With r2SCAN with HSE06 band edges, we obtain for a praseodymium-on-scandium substitution in GaScMgO4 (Imma, #74) a unpaired electrons outside 4f shells (charge +1) of 1 and a unpaired electrons outside 4f shells (charge 0) of 0.00.

With r2SCAN with HSE06 band edges, we obtain for a dysprosium-on-barium substitution in barium metatantalate (P-31m, #162) a unpaired electrons outside 4f shells (charge +1) of 0.00, a unpaired electrons outside 4f shells (charge 0) of 1, a unpaired electrons outside 4f shells (charge -1) of 0.00 and a unpaired electrons outside 4f shells (charge -3) of 0.00.

With r2SCAN+rVV10 with HSE06 band edges, we obtain for a thulium-on-magnesium substitution in Mg4TeSe2S (P-4m2, #115) (Wyckoff site 2g, x = 0, y = 0.5, z = 0.61) (remark: further charges may be stable) a unpaired electrons outside 4f shells (charge +1) of 0.00 and a unpaired electrons outside 4f shells (charge 0) of 1.

With r2SCAN with HSE06 band edges, we obtain for a promethium-on-strontium substitution in Cu2Mg2Sr3As4 (P-3m1, #164) (site 1a: 0 0 0) a unpaired electrons outside 4f shells (charge +1) of 0.00, a unpaired electrons outside 4f shells (charge 0) of 1 and a unpaired electrons outside 4f shells (charge -1) of 2.

Calculations on antisite terbium on the silver sublattice in Ag2ErTbSe4 (Cmm2, #35) with r2SCAN with HSE06 band edges (remark: further charges may be stable) yield a unpaired electrons outside 4f shells (charge +2) of 0.00 and a unpaired electrons outside 4f shells (charge +1) of 1.

Calculations on a praseodymium-on-mercury substitution in Hg2SrO2Cl2 (P2_1/c, #14) (site multiplicity 4, Wyckoff letter e, coordinates 0.4 0.67 0.37) with r2SCAN with HSE06 band edges (remark: further charges may be stable) yield a unpaired electrons outside 4f shells (charge +1) of 0.00 and a unpaired electrons outside 4f shells (charge 0) of 1.

Calculations on antisite strontium on the terbium sublattice in AlTbSr2Se5 (Cmc2_1, #36) with r2SCAN+rVV10 with HSE06 band edges (remark: further charges may be stable) yield a unpaired electrons outside 4f shells (charge 0) of 1 and a unpaired electrons outside 4f shells (charge -1) of 0.00.

With r2SCAN with HSE06 band edges, we obtain for a holmium-on-germanium substitution in ordered Ge0.25Si0.75O2 (P3_221, #154) a unpaired electrons outside 4f shells (charge +3) of 2.